DFT results

Calculations on a pair made of oxygen-site sulfur and a hydrogen interstitial (S_O–H_i) in monoclinic HfO2 (space group P2_1/c, no. 14) (charge 0, spin 1/2, on the O site with 3 Hf at a mean 2.08 Å, about C1 symmetry, nucleus: Hf with 1 H at 1.98 Å, 6 O at 2.05 to 2.39 Å and 1 S at 2.39 Å, 1.98 Å from the atom with the most spin) with r2SCAN on HSE06 geometries (remark: this charge is never the stable one; the isotropic part lacks core polarization) yield an isotropic hyperfine coupling constant of ¹⁷⁷Hf of -17.6 MHz and an axial part (A∥ − A_iso)/2 of the ¹⁷⁷Hf hyperfine tensor of 7.35 MHz.